Cr3MoO12 (chromium molybdenum oxide) [Pmm2, #25] was studied in DFT (PBEsol), where its cell volume per atom equals 13.7 Å^3/atom. Within DFT (PBEsol), ordered In0.75Ga0.25N [Pm, #6] (-1% isotropic strain within the (001) plane) is found to have a cell volume per atom of 14.2 Å^3/atom. chalcopyrite MgSiP2 (-1.5% isotropic strain within the (001) plane) was studied in DFT (PBE), where its electron effective mass equals 0.35 m_e. ZrW2MoN4 (zirconium tungsten molybdenum nitride) [P2/m, #10] (-1% isotropic strain within the (001) plane) was studied in DFT (PBEsol), where its largest Zr–ligand distance in the first coordination shell equals 2.243 Å and its lattice strain perpendicular to the (001) planes equals 0.498 %.